First-principles data

According to HISS, cubic AlCo₂Si (Fm3̄m, No. 225) has a DOS within ~0.4 eV of EF of 0.208 states/eV per atom, a spin polarization near the Fermi level of 14.68 % and a largest on-site spin moment of 0.988 μ_B.

According to rev-vdW-DF2, Sb4Se3 (C2/m) has a DOS within ~0.4 eV of EF of 0.143 states/eV per atom.

At the r2SCAN+SOC level, the neutral Nᵢ defect in tetragonal Al₂AgTe₄ (P4̄2m, No. 111) (28-atom supercell) shows a DOS within ~0.4 eV of EF of 0.344 states/eV per atom.

At the r2SCAN+SOC level, Zr substituting for Nb in TiTaNbMo6 (Fmm2) (1 in 4) shows a DOS within ~0.4 eV of EF of 0.711 states/eV per atom.

At the r2SCAN+SOC level, NiSnSb (Pmn21) shows a DOS within ~0.4 eV of EF of 0.344 states/eV per atom.

At the HSE06 level, the P(Se) defect in cubic Bi₂Pt₃Se₂ (I2₁3, No. 199) (site fraction 1/8) shows a DOS within ~0.4 eV of EF of 0.229 states/eV per atom.

At the r2SCAN+D3(BJ) level, the neutral Nᵢ defect in triclinic Ag₃BaSb₂ (P1̄, No. 2) (24-atom supercell) shows a DOS within ~0.4 eV of EF of 0.207 states/eV per atom.

According to WC, LaZn3Ge (Fmm2) has a DOS within ~0.4 eV of EF of 0.273 states/eV per atom.

At the HISS level, monoclinic BiAgF₅ (C2/c, No. 15) shows a DOS within ~0.4 eV of EF of 0.134 states/eV per atom.

At the HSE06 level, BaCa2Au2 (Cmc21) shows a DOS within ~0.4 eV of EF of 0.582 states/eV per atom.

According to HSE06, rock-salt scandium monophosphide (Fm3̄m, No. 225) has a DOS within ~0.4 eV of EF of 0.072 states/eV per atom.

According to r2SCAN, the Sn(Ta) defect (site 1 of 2) in 4Hc-tantalum(IV) selenide (site fraction 1/12) has a DOS within ~0.4 eV of EF of 0.608 states/eV per atom.